## zinc-blende InAs, Zr_In center, 1E20 defects/cc, defect charge +1, free-carrier scattering off
r2SCAN + T-matrix and Boltzmann transport results
remark: this method missed its lab check on dopants that give free carriers; the defect's scattering is probably a little low; the host's gap nearly or wholly closes in this functional
phonon thermal conductivity at 200 K: 21.9 W/(m K)
phonon thermal conductivity at 400 K: 12.0 W/(m K)
phonon thermal conductivity at 600 K: 7.99 W/(m K)

## alpha-Al2O3 (R-3c), H_i center, q = +1, defect density 1×10²⁰ cm⁻³, without phonon-carrier scattering, orientational average
HSE06 (partly with r2SCAN force constants) + T-matrix and Boltzmann transport results
remark: the same calculation in r2SCAN missed its lab check on dopants that give free carriers; the defect's scattering is probably a little low
phonon thermal conductivity at 200 K: 63.5 W/(m K)
phonon thermal conductivity at 400 K: 24.2 W/(m K)
phonon thermal conductivity at 600 K: 15.7 W/(m K)

## zinc-blende AlP (F-43m), O_P center, defect charge +1, O in a relaxed off-site position, scattering by free carriers excluded, 1e20 defects per cm³
PBEsol (partly with r2SCAN force constants) + T-matrix and Boltzmann transport results
remark: the same calculation in r2SCAN missed its lab check on dopants that give free carriers; the defect's scattering is probably a little low
phonon thermal conductivity at 200 K: 59.0 W/(m K)
phonon thermal conductivity at 400 K: 32.3 W/(m K)
phonon thermal conductivity at 600 K: 22.8 W/(m K)

## zinc-blende Ge0.5Si0.5, Zr_Ge center, ordered host, charge-neutral defect with zirconium relaxed off-center, defect density 1E20/cm³
HSE06 (partly with r2SCAN force constants) + T-matrix and Boltzmann transport results
remark: the same calculation in r2SCAN missed its lab check; from a small supercell, whose images affect the defect strongly; the real, disordered material conducts heat much less well
phonon thermal conductivity at 200 K: 59.6 W/(m K)
phonon thermal conductivity at 400 K: 35.6 W/(m K)
phonon thermal conductivity at 600 K: 27.3 W/(m K)